When a slab model of the (101) surface of Sr₂BiF₂ (approximately 8 Å thick, indexed in the ordered unit cell, with N on the outermost F sites) is calculated with PBEsol, the mean nearest-neighbour distance is 2.448 Å, the geometric thickness (center to center of the outermost atoms) is 6.562 Å and the separation between a replacement atom and the closest atom in the rest of the thin film is 2.295 Å.